Calculated properties

Compound & Symmetry & Theory & Result \\
\hline
C16H12F5NO2 & P21 & r²SCAN+rVV10 shifted to the HSE06 gap & index of refraction at 17° to the a-axis for a wavelength of 589 nm 1.67; refractive index n$_{b}$ at 589 nm 1.69; index of refraction at 589 nm for light polarized 11° from the c-axis 1.91 \\
C6H10N20O6 & P-1 & r²SCAN+rVV10 shifted to the HSE06 gap & index of refraction at 589 nm for light polarized 31° from the c-axis 1.60; index of refraction at 38° to the a-axis for a wavelength of 589 nm 1.86; 589 nm refractive index along an indicatrix axis inclined at 30° to b 2.32 \\